rhombohedral K₃CaY₃Te₇ (No. 160) by r2SCAN+rVV10 -> ΔH_f -1.66 eV/atom
hexagonal Ti₆Fe₇Zn₅ (No. 194) by r2SCAN -> shear modulus μ 80 GPa, Young modulus 200 GPa